{"formula": "Sc2Ir5P2", "sg": "P4/mmm, tetragonal", "xc": "PBEsol+SOC", "intraband plasma frequency Ωp [eV]": 3.2, "rms Fermi velocity [×10⁶ m/s]": 0.39, "sum of the spin-up and spin-down DOS at the Fermi energy [per eV per atom]": 0.36, "λ": 0.24, "electron-phonon coupling parameter for transport": 0.25, "phonon energy at which the cumulative transport electron-phonon coupling reaches half its total [meV]": 16}
{"formula": "beta-Ca3Al2N4", "case": "electrons as charge carriers", "xc": "r2SCAN+SOC", "maximum PF/τ at 300 K [×10¹⁰ W/(m K² s)]": 5.5, "maximum PF/τ at 600 K [×10¹⁰ W/(m K² s)]": 14, "maximum PF/τ at 900 K [×10¹⁰ W/(m K² s)]": 24}